Computed values

1. gallium dibromide (C2/m), 1.5 GPa: r2SCAN+rVV10 reciprocal of the direction-averaged inverse hole effective mass 0.865 mₑ, median energy of optical transitions 7.006 eV
2. Zn<sub>3</sub>Be<sub>2</sub>S<sub>5</sub> (R3m), using the Be<sub>2</sub>Zn<sub>3</sub>Se<sub>5</sub> cell parameters: PBEsol reciprocal of the direction-averaged inverse hole effective mass 0.469 mₑ
3. KNbO3 (P4mm), +1% biaxial strain in the (110) plane: GLLB-SC (remark: doubtful) reciprocal of the direction-averaged inverse hole effective mass 1.909 mₑ
4. In2Al4As5P (P3m1): r²SCAN reciprocal of the direction-averaged inverse hole effective mass 0.266 mₑ, Voigt–Reuss–Hill shear modulus 38.71 GPa, Young's modulus (Voigt–Reuss–Hill average) 98.28 GPa, elastic stiffness c11 126.6 GPa, elastic stiffness c12 48.13 GPa
5. LaYO2Te (I4mm), -1.6% biaxial strain in the (001) plane: r2SCAN+rVV10 reciprocal of the direction-averaged inverse hole effective mass 0.469 mₑ, energy relative to the unstrained structure 6.448 meV per atom, mean in-plane stress (negative in compression) -3.219 GPa
6. C<sub>6</sub>H<sub>7</sub>FO<sub>3</sub> (P1), 4 GPa: r2SCAN+rVV10 reciprocal of the direction-averaged inverse hole effective mass 5.014 mₑ
7. Ge<sub>2</sub>N<sub>2</sub>O (Cmc2<sub>1</sub>): PBEsol reciprocal of the direction-averaged inverse hole effective mass 1.464 mₑ
8. AlAsSSe<sub>3</sub> (P1): TASK (remark: doubtful) reciprocal of the direction-averaged inverse hole effective mass 1.310 mₑ